Simulation summary

Tl2PaBr4F2 (C2/m) / r2SCAN+rVV10 / formation energy from the elements: -2.0 eV/atom
C10H10N2O4 (P-1) / r2SCAN+rVV10 / density of states effective mass for electrons: 4.8 m₀ / Nc at 300 K: 2.6e+20 cm⁻³ / energy distance from the lowest conduction band to the next: 0.24 eV / effective hole mass: 13 m₀ / mdh*: 9.3 m₀ / Nv at 300 K: 7.2e+20 cm⁻³